Calculated properties

## ZrSSe/ZrSe2 van der Waals bilayer sliding from AbC AbC to AbC BcA stacking, upper ZrSSe layer with Se facing ZrSe2, S facing vacuum and Zr in between, stacking notation starts at the bottom, capitals mark anions, common in-plane lattice imposed on the layers
DFT (LDA) results
remark: not checked against measurements; rough, as the gap is nearly or fully closed
change in the electrostatic potential step (top vacuum minus bottom vacuum): -9.1 mV
switchable out-of-plane polarization P_2D (half the absolute change in dipole per area): 0.040 pC/m
interlayer slip barrier from AbC AbC stacking: 56.45 meV per unit cell
energy barrier per unit area for interlayer sliding away from AbC AbC stacking: 4.807 meV Å⁻²
ΔE_slide out of AbC BcA stacking: 0.60 meV per unit cell
peak interlayer shear stress out of AbC AbC stacking: 784 MPa